First-principles data

MnBiS2Br in C2/m, (100) surface, 18.7 Å film by HSE06 (remark: not the ground state) -> max. atomic spin moment ms 4.630 Bohr magnetons
Cs2MoOF5, (100) film, about 10 Å thick ({110} on the underlying cubic axes) by r2SCAN -> max. atomic spin moment ms 0.534 Bohr magnetons
Sr2FeNbO6 in P21/c, (010) surface, 5.6 Å film by r²SCAN+rVV10 (remark: not the ground state) -> max. atomic spin moment ms 3.765 Bohr magnetons
Rb2AgNiF6 in Fm-3m, (110) slab, 5.9 Å film by PBEsol -> max. atomic spin moment ms 0.787 Bohr magnetons
RuNbO4 in I4_1md, (110) slab, 4.8 Å film by HSE06 -> max. atomic spin moment ms 0.719 Bohr magnetons
Li2MgCoF6 in R3 by LDA+U -> max. atomic spin moment ms 2.760 Bohr magnetons
KPO2H2 in C2/c, neutral H vacancy, 24-atom cell by r2SCAN (remark: doubtful: the result may have an error that comes from the set-up or the analysis) -> max. atomic spin moment ms 0.132 Bohr magnetons
Cs2MnBr6 in Fm-3m by PBEsol+U -> max. atomic spin moment ms 3.685 Bohr magnetons
MnGa2S3Te in P1 by SOGGA -> max. atomic spin moment ms 4.213 Bohr magnetons
Hf2FeN2 in I4/mmm by HSE06 -> max. atomic spin moment ms 2.028 Bohr magnetons
LaHCl2 in R3m, neutral vacant lanthanum site, 28-atom cell by rVV10 (remark: doubtful: differences from other cells or methods may come from unequal k-meshes, smearings or other settings) -> max. atomic spin moment ms 0.480 Bohr magnetons
NaMgCuF6 in P312 by HISS -> max. atomic spin moment ms 1.353 Bohr magnetons